Simulation summary

Crystal & System & Method & Remark & Result \\
\hline
gaseous NiH(dmap) & name: (1-dimethylamino-2-propoxo)hydridonickel & B2GP-PLYP-D3(BJ)//ωB97X-D3(BJ) & not checked against measurements; spin-contaminated & IE_ad 8.21 eV \\
SiO$_2$/Si(110) stack & Si atom (bonded to 4 Si at 2.35 to 2.36 Å; 3.0 Å from the defect's centre; 6.5 Å into the Si from the interface) at interstitial H (charge +1; 7.6 Å into the Si from the interface) in a stack & r²SCAN ΔSCF on HSE06 geometries & atoms' shifts narrowly missed their lab check; one small model of the interface; the frozen core made Si's shifts 12% too large in test molecules & Si 2p binding energy shift with respect to the average in the interior of defect-free silicon 0.41 eV \\
a free-standing (101) film of 8 cation layers cut from polar orthorhombic (Pmn21) HfO2 & indexed on a 3.4 × 5.1 × 3.8 Å cell, bare, faces named by its polarization as cut & r²SCAN+rVV10 & this method missed its lab check; the film left that phase as it relaxed, and what it became depends on the search & relative change in interlayer spacing from the bulk value for cation layers 7 and 8 (layer 1 at the positive face of the polarisation) 0.0 % \\
amorphous 10:1:1 indium-gallium-zinc oxide & In atom (bonded to 6 O at 2.08 to 2.46 Å), defect-free, quenched sample 1 & r²SCAN with semicore states & such values missed their lab check, which had only other elements; a learned potential made the glass; the sign means little, as η is near 1 & quadrupole coupling constant C_Q of ¹¹⁵In -207 MHz \\
amorphous SiO$_2$ with one OH group per six Si atoms (Si$_{36}$O$_{75}$H$_6$ model) & one NH3 molecule, at one cell's bottleneck, in a ring of 10 Si and 10 O atoms, centred 2.37 Å from the nearest atom of the undisturbed glass, closest contact H to O 1.88 Å & r²SCAN+rVV10 & not checked against measurements; the glass is a bond-switching model; a lower path may be missing & activation energy for permeation, from the gas phase to the top of the easiest path through the glass 0.19 eV; E$_{TS}$ − E$_{min}$ for diffusion (TS: highest point of the easiest path through the glass, min: lowest-energy site) 0.93 eV; ZPE correction to the activation energy of permeation 0.10 eV \\
CH$_3$CH$_2$CH on Rh(111) & - & rev-vdW-DF2 & this method missed its lab check; some starts fell apart, so it may be short-lived & formation energy referenced to gas-phase CH$_4$ and H$_2$ 1.61 eV \\
wurtzite Al0.67Sc0.33N with B on 8.33% of the cation sites & (0001) film at -1% biaxial strain, one quasi-random Al28Sc16B4N48 cell & r²SCAN & not checked against measurements & a lattice parameter 3.215 angstrom; unit-cell dimension along the c axis 5.000 angstrom \\
gas-phase electron-impact dissociative ionization e + SiClI$_3$ → SiClI$_2$⁺ + I + 2e & - & B2GP-PLYP-D3(BJ)//ωB97X-D3(BJ) & not checked against measurements & thermochemical threshold at 0 K 10.23 eV \\
Si(111) surface with all other sites capped by H & band of the Si-Si stretch of SiH bonded to two Cl and Si (mixed with the motion of the slab's own bonds; symmetric Si-Cl stretch of Cl bonded to Si; one mode per cell) at the reacting site after the step SiH2Cl2(g) → SiHCl2* + H* (at two neighbouring top atoms (bare Si and bare Si)), 1.2 nm² cell & PBEsol & the product may have lower forms; less sure, as it couples to atoms that were held & harmonic normal-mode frequency 419 cm-1 \\
gaseous TeBr & name: tellurium monobromide & ωB97X-D3(BJ) & - & ZPE 0.018 eV; vibrational wavenumber in the harmonic approximation 291 cm-1 \\
bimolecular surface step from Al(CH$_3$CH(CH$_2$)CH$_3$)2* + TaF$_5$* to Al(CH$_3$CH(CH$_2$)CH$_3$)2F* + TaF$_4$* on Al$_3$Ta(110) terminated by Al atoms & - & harmonic transition-state theory on RPBE//rev-vdW-DF2 & - & lg(k$_f$/s⁻¹) at 200 °C, site-normalised, unit coverages 11.9; lg(k$_f$/s⁻¹) at 300 °C, site-normalised, unit coverages 12.0; lg(k$_f$/s⁻¹) at 400 °C, site-normalised, unit coverages 12.1; log10(k$_{rev}$/s⁻¹) at 300 °C, per site at unit coverages 4.3 \\
gas-phase reaction SiH3(NMe2) → SiH4 + MeN=CH2 & - & ωB97M(2)//PBE0-D3(BJ) & not checked against measurements & Δ‡H at 298 K (one step) 333.4 kJ/mol \\